DFT results

1. a-InGaZnO4 (low density, 5.53 g/cc), In atom (neighbours O at 2.07, 2.07, 2.08 and 2.10 Å; nearest metal Zn at 3.09 Å; 2.3 Å from the defect) at an O vacancy with one H 3.2 Å away (charge 0; as H on metal; the missing O was bonded to 3 In and 1 Ga; the metals nearest to the vacant site are In at 1.9 Å, Zn at 2.1 Å, In at 2.3 Å, Ga at 3.0 Å and Ga at 3.5 Å): HSE06 on r2SCAN geometries (remark: not checked against measurements; a learned potential made the glass; this method's Ga and In couplings were 30 to 70% too small in two measured radicals; the isotropic part lacks core polarization; this form is never the stable one in HSE06) isotropic ¹¹⁵In hyperfine coupling 464 MHz, principal ¹¹⁵In hyperfine value (smallest in size) 455 MHz, principal ¹¹⁵In hyperfine value (middle in size) 457 MHz, principal ¹¹⁵In hyperfine value (largest in size) 481 MHz
2. amorphous oxide with a metal composition of In:Ga:Zn = 1:3:6, In atom (neighbours O at 2.08, 2.21, 2.23, 2.24, 2.25 and 2.25 Å; nearest metal Zn at 3.08 Å; 5.99 Å from the defect) at an O vacancy holding one H (charge 0; as H on metal; the missing O was bonded to 1 In, 1 Ga and 2 Zn; nearest metals Ga at 1.9 Å, Zn at 2.0 Å, Zn at 2.3 Å, In at 2.8 Å and Ga at 3.6 Å): r2SCAN (remark: not checked against measurements; a learned potential made the glass; it may ionize in a larger cell; this method's Ga and In couplings were 30 to 70% too small in two measured radicals; the isotropic part lacks core polarization; this form is never the stable one in HSE06) isotropic ¹¹⁵In hyperfine coupling 56.0 MHz, principal ¹¹⁵In hyperfine value (smallest in size) 55.6 MHz, principal ¹¹⁵In hyperfine value (middle in size) 55.9 MHz, principal ¹¹⁵In hyperfine value (largest in size) 56.4 MHz
3. amorphous In-Ga-O with In:Ga = 1:2, In atom (neighbours O at 2.08, 2.16, 2.20 and 2.44 Å; nearest metal Ga at 3.06 Å; 2.11 Å from the defect) with the most spin in its sphere at an O vacancy holding one H (charge 0; as H on metal; the missing O was bonded to 1 In and 2 Ga; nearest metals Ga at 1.7 Å, In at 2.1 Å, Ga at 2.4 Å, In at 3.0 Å and Ga at 3.6 Å): r2SCAN (remark: not checked against measurements; a learned potential made the glass; it may ionize in a larger cell; this method's Ga and In couplings were 30 to 70% too small in two measured radicals; the isotropic part lacks core polarization; this form is never the stable one in HSE06) isotropic ¹¹⁵In hyperfine coupling 5859 MHz, principal ¹¹⁵In hyperfine value (smallest in size) 5785 MHz, principal ¹¹⁵In hyperfine value (middle in size) 5790 MHz, principal ¹¹⁵In hyperfine value (largest in size) 6002 MHz
4. amorphous oxide with a metal composition of In:Ga:Zn = 5:1:6, In atom (neighbours O at 2.13, 2.15, 2.15, 2.19 and 2.21 Å; nearest metal In at 3.29 Å; 5.07 Å from the defect) at an O vacancy holding one H (charge 0; as H on metal; the missing O was bonded to 1 In, 1 Ga and 1 Zn; nearest metals Ga at 2.0 Å, In at 2.1 Å, Zn at 2.5 Å, Zn at 3.3 Å and Zn at 3.7 Å): r2SCAN (remark: not checked against measurements; a learned potential made the glass; it may ionize in a larger cell; this method's Ga and In couplings were 30 to 70% too small in two measured radicals; the isotropic part lacks core polarization; this form is never the stable one in HSE06) isotropic ¹¹⁵In hyperfine coupling 75.9 MHz, principal ¹¹⁵In hyperfine value (smallest in size) 74.4 MHz, principal ¹¹⁵In hyperfine value (middle in size) 74.5 MHz, principal ¹¹⁵In hyperfine value (largest in size) 78.7 MHz